Calculated properties

Q: What does RPBE//rev-vdW-DF2 give for oxygen-assisted activation H2* + O* → OH* + H* on Mo(110) precovered with 8.0 O per nm² (1.12 nm² cell) (remark: the layer rearranges into a higher form than its reference, and a lower one may exist)?
A: The ΔE‡ from the separately adsorbed reactants is 0.98 eV and the activation energy of the reverse reaction from the separately adsorbed products is 1.02 eV.